Simulation summary

G0W0+BSE run on orthorhombic BiN₂F₅ in Immm finished: binding energy of the lowest direct exciton = 3.678 eV, energy of the lowest bright exciton = 3.728 eV, refractive index at 589 nm with excitons = 1.459
vdW-DF run on tetragonal Cu₂PtMn in P4/mmm, under an applied pressure of 5 GPa finished: magnetic moment = 1.15 μB per atom
HSE06+D3 run on monoclinic LiH₃O₂ in C2/m, biaxially strained by +1.5% in the (001) plane, cell otherwise fixed finished: electron effective mass = 0.56 electron masses
LDA run on orthorhombic Ag₅Cu in Cmmm, biaxially strained by +3% in the (001) plane, cell otherwise fixed (remark: doubtful: the k-mesh, or the interpolation on it, may be too coarse) finished: density of states within about 0.2 eV of the Fermi level = 0.293 states/eV per atom
BEEF-vdW run on tetragonal NiPt₂Co₃Pd₂ in I4̄m2, +1.5% isotropic strain within the (100) plane finished: magnetic moment = 0.98 μB per atom
r²SCAN run on orthorhombic Pt₆GeSi₂ in Cmmm finished: formation energy = -0.66 eV per atom
GGA-PBEsol run on monoclinic MnCuTl₂Cl₆ in C2/m, moments aligned ↑↑↓ (remark: doubtful) finished: energy relative to the parallel start = 69.15 meV per Mn atom
HSE06 run on tetragonal TiInCu₂NaSe₄ in P4̄2m finished: calculated smallest direct gap = 2.127 eV
mTASK run on tetragonal CoRuSc₄ in P4/mmm finished: density of states within about 0.2 eV of the Fermi level = 0.301 states/eV per atom, spin polarisation near the Fermi level = 67.03 %, largest spin moment on one atom = 1.445 μB
r2SCAN+rVV10 run on tetragonal ordered CuS₀.₅Te₀.₅ in I4̄2d finished: density of states within about 0.2 eV of the Fermi level = 0.662 states/eV per atom
PBEsol+DMFT run on cubic SnCoIrMn in F4̄3m, +1% [110] uniaxial strain finished: calculated band gap = 0.00 eV
vdW-DF run on trigonal AuPd₂Te₆ in P3̄1m, -1.2% isotropic strain within the (0001) plane (remark: doubtful) finished: density of states within about 0.2 eV of the Fermi level = 0.525 states/eV per atom